Simulation summary

| formula | space group | method | net moment [μB/atom] |
|---|---|---|---|
| CoZrSi2 | Cmcm | DFT-PBE | 0.00 |